Simulation summary

1. amorphous SiO₂ surface with an OH density of 4.1 nm⁻², reaction [C2H5O]* + MoO2Cl2 → Cl* + [C2H5O]MoO2Cl at a full inhibitor layer of ethanol (bound by EtOH + OH* → C2H5O* + H2O; 3.4 per nm²), in-plane cell area 1.45 nm²: r²SCAN+rVV10 (remark: an unconfirmed saddle; one patch of a glass that a learned potential made; the slab has a lower form) Bader partial charge on the reacting Si atom in the transition-state structure 3.25 e, Bader partial charge on the reacting O atom in the transition-state structure -1.17 e, Bader partial charge on the reacting Mo atom in the transition-state structure 2.57 e, Bader partial charge on the reacting Cl atom in the transition-state structure -0.74 e
2. one N atom replacing one O atom in amorphous In-Ga-Zn oxide (In:Ga:Zn atomic ratio 5:1:6), site: O, original bonds: In 1.99/2.19/2.20/2.24 Å, Fermi level: CBM, reference states: ½N₂ and ½O₂: DD-PBE0 (remark: a learned potential made the glass; not checked against measurements, and a related check on crystals missed; a single hole may be bound too weakly; one site in one model) formation energy of the defect in the 0 charge state 4.86 eV
3. bare W(110), tetrakis(dimethylamido)hafnium adsorbed on a full inhibitor layer of 1-hexyne (bound by BuCCH → C6H9* + ½ H2; 5.4 per nm²), 1.48 nm² cell, gas at 10 Pa: transition-state theory on optB88-vdW//r²SCAN+rVV10 (remark: not checked against measurements; with estimated vibrations) log10 θ_mol,eq (fractional, non-reactive) at 250 °C -7.9
4. splitting of Si(OH)₂F-OSiH₃ (model cluster for SiO₂) at its Si–O bond by aqueous HF with two etchant molecules taking part, 3 additional explicit water molecules, 1 M preassociated etchant, associative pathway: r²SCAN-D4/SMD//B3LYP-D4 (remark: this method missed its lab check) G_rel of the reactant complex (RC) at 25 °C, with the infinitely separated reactants set to zero 12.6 kJ mol⁻¹, Gibbs energy change at 25 °C on going from the separated reactants to transition state 1 (Si-F formation accompanied by 4 H transfers) 37.0 kJ mol⁻¹, ΔG for forming the first intermediate, an adduct, from the separate reactants at 25 °C 13.9 kJ mol⁻¹, G_rel of the 2nd TS (2 H transfers, T = 25 °C, zero at isolated reactants) 9.9 kJ mol⁻¹, relative free energy at 25 °C of the adduct formed as the second intermediate, with the sum of the isolated reactants set to zero 13.9 kJ mol⁻¹, Gibbs free energy of TS3 (Si-O bond cleavage and H transfer) relative to the separated reactants at 25 °C 40.0 kJ mol⁻¹
5. gas-phase transition state leading from CH₃CH₂OH + Si(CH₃)(OSiH₃)₃ to CH₄ + Si(OSiH₃)₃(OCH₂CH₃), singlet path; second reactant: a molecular model of a methyl; surface modeled: a low-k organosilicate: ωB97X-D3(BJ) magnitude of ν_imag 1224 cm-1, H–Si distance for the extra bond between the two reactants 1.82 Å, order of the additional hydrogen-silicon bond between the two reacting species from Mayer analysis 0.18, net Hirshfeld charge on the first reactant moiety 0.06 e
6. monoclinic HfO2 (P21/c), Se on O's site, on the O site with 3 Hf neighbours at a mean 2.08 Å, net spin 0 μB at charge +4 and 1 μB at charge +3, in a metastable form at charge +4: HISS (remark: it has rearranged away from the named sites; one charge is never the lowest (negative U); the host also self-traps holes; such values missed their lab check) vertical optical emission energy, defect to valence band, charge +3 before capture 0.25 eV, E_opt (vertical), hole photoionization to the valence band from charge +4 4.43 eV
7. the reaction CHCHCHCHC* → CHCHCH* + CHC* on Al/Ir-terminated IrAl(110): harmonic transition-state theory on RPBE//rev-vdW-DF2 log10 of the forward rate coefficient in s⁻¹ at 200 °C 5.3, log10 of the forward rate coefficient in s⁻¹ at 300 °C 6.8, log10 of the forward rate coefficient in s⁻¹ at 400 °C 7.9, common logarithm of the rate constant of the back reaction in s⁻¹ per site, at 300 °C and unit coverages 3.2
8. Ni(CH3NC(CH2)NCH3)(Me-amd) adsorbed on Si-terminated NiSi2(111), Me-amd: N,N'-dimethylacetamidinate: rev-vdW-DF2 longest carbon-nitrogen bond length in the adsorbate 1.47 Å
9. unimolecular decomposition of gaseous Ru(C₆H₆)⁻ to C₆H₆ and the atomic anion Ru⁻: ωB97M-V//ωB97X-D3(BJ) (remark: not checked against measurements; unsure, as CCSD(T) disagrees; an atom's spin-orbit lowering may be too small) energy change on dissociation at 0 K 1.22 eV
10. diamond cubic Si (Fd-3m), interstitial Sc, in its lowest form at each charge: DD-r²SCAN (remark: the spin is unsure) (0/+1) charge transition level above the VBM 0.85 eV, dε(+1/0)/dP, referenced to the VBM -17 meV/GPa, ∂(E_CBM − ε(+1/0))/∂P 0 meV/GPa [observed: Si (Fd-3m): defect level below the conduction band = 0.21 eV (for Sc, donor, interstitial, DLTS)]
11. gas-phase dissociative ionization e⁻ + CF2=CH → CF2 + CH⁺ + 2 e⁻, parent molecule: 2,2-difluorovinyl radical: r²SCAN-D4//ωB97X-D3(BJ) (remark: not checked against measurements) thermochemical threshold at 0 K 16.32 eV
12. rock salt Al0.75Sc0.25N with Ga on 25% of the cation sites, stress-free, one quasi-random Al24Sc12Ga12N48 cell: r²SCAN+rVV10 (remark: this method missed its lab check) E − Ewz 280.0 meV per formula unit
13. amorphous MoO3 with 4.1 OH per nm² (a model of molybdenum's native oxide), reaction O-H* + Hf(MeCp)2Me(OMe) → O-Hf(MeCp)2(OMe)* + CH4 (Hf(MeCp)2Me(OMe) = methoxo(methyl)bis(methylcyclopentadienyl)hafnium), 1.46 nm² cell: r²SCAN+rVV10 (remark: not checked against measurements; one patch of a glass that a learned potential made) reaction energy between isolated reactants and isolated products -2.56 eV, ΔE_rxn (separated reactants → separated products, surface annealed) -2.68 eV
14. reaction of aqueous HF with Si(GeH₃)₃-H (a cluster model of SiGe) that breaks the Si-H bond, with 3 extra explicit water molecules and 1 M etchant, via an associative route: LC-ωPBE-D3(BJ)/SMD//B3LYP-D4 (remark: this method missed its lab check; the change with temperature is unreliable) log10(k_Eyring/s⁻¹) per bond at 80 °C with 1 mol/L etchant -2.2
15. dissociation of adsorbed CH₃N(CH)CH₃ into adsorbed CH₃N(C)CH₃ and H on Ru(0001): harmonic transition-state theory on RPBE//rev-vdW-DF2 log10 of the forward rate coefficient in s⁻¹ at 200 °C 13.0, log10 of the forward rate coefficient in s⁻¹ at 300 °C 13.1, log10 of the forward rate coefficient in s⁻¹ at 400 °C 13.1, common logarithm of the rate constant of the back reaction in s⁻¹ per site, at 300 °C and unit coverages 5.6
16. solute W at the Σ11 (332) [11̄0] symmetric tilt boundary of a bcc Mo bicrystal, GB solute coverage = 1.07 atoms nm⁻²: RPBE (remark: the same calculation in r2SCAN missed its lab check; the solute's site lies off the boundary plane) ΔE_seg of the lowest-energy segregation site vs. the most stable bulk Mo site (negative = favourable) 0.01 eV